cubic carbon (C) [#227], interstitial C adjacent to interstitial C (C_i–C_i), charge -1, spin 1/2, about C1 symmetry, nucleus: C with 4 C at 1.53 to 1.55 Å, 2.4 Å from the atom with the most spin by PBEsol on HSE06 geometries -> isotropic ¹³C hyperfine coupling constant 31.2 MHz, b(¹³C) (where A∥ = a + 2b) 1.48 MHz, ∫(ρ↑ − ρ↓) dV over the atom's Voronoi cell 0.020 electrons
4H-silicon carbide, P replacing Si adjacent to a Si vacancy defect (P_Si–Vac_Si), 4H polytype, charge 0, spin 3/2, on the hexagonal site of Si and the quasi-cubic site of Si, about Cs symmetry, nucleus: C with 1 P at 1.75 Å and 2 Si at 1.86 Å, 3.4 Å from the atom with the most spin by PBEsol on HSE06 geometries -> isotropic ¹³C hyperfine coupling constant 35.4 MHz, b(¹³C) (where A∥ = a + 2b) 11.8 MHz, ∫(ρ↑ − ρ↓) dV over the atom's Voronoi cell 0.405 electrons
silicon (Si), Sn substitutional adjacent to a C interstitial defect (Sn_Si–C_i), charge -1, spin 1/2, about Cs symmetry, nucleus: C with 3 Si at 1.76 to 1.79 Å, part of the defect, 1.76 Å from the atom with the most spin by r2SCAN on HSE06 geometries (remark: probably depends on the cell's size; in a test radical the isotropic part was over 25% off the all-electron value) -> isotropic ¹³C hyperfine coupling constant 3.22 MHz, b(¹³C) (where A∥ = a + 2b) 0.98 MHz
magnesium oxide (MgO), C replacing O (C_O), charge +1, spin 3/2, about Oh symmetry, nucleus: C with 6 Mg at 2.25 Å, part of the defect and with the most spin by HSE06 -> isotropic ¹³C hyperfine coupling constant 0.43 MHz, b(¹³C) (where A∥ = a + 2b) 0.00 MHz, ∫(ρ↑ − ρ↓) dV over the atom's Voronoi cell 2.213 electrons, s-orbital spin population in the atom's PAW sphere 0.042 electrons, atomic p spin population ρp (PAW sphere) 1.187 electrons